BaGa3Sn (space group I4mm) was studied in r2SCAN+rVV10, where its shear modulus G equals 25 GPa and its modulus of elasticity equals 66 GPa.